r²SCAN with a full core hole run on amorphous InGaZnO₄ (a-InGaZnO₄), O atom (neighbours Ga at 1.85 Å (which has 4 O), In at 2.05 Å (5 O), Zn at 2.09 Å (5 O); 2.68 Å from the defect) at an O vacancy (charge +2; the missing O was bonded to 1 In, 1 Ga and 1 Zn; nearest metals Ga at 2.3 Å, In at 2.5 Å, Zn at 2.7 Å, Ga at 2.7 Å and Ga at 3.2 Å), broadening = 1 eV, energy calibrated to expt. ZnO peak (remark: not checked against measurements; a learned potential made the glass) finished: O K-edge absorption cross section at the 1st of 4 peaks = 0.92 Mb, maximum cross-section σ_max of O K-edge absorption peak 2 of 4 = 0.87 Mb, O K-edge XANES peak cross-section (peak 3 of 4) = 0.73 Mb, peak absorption cross section σ_peak at the oxygen K edge (4th peak out of 4) = 0.47 Mb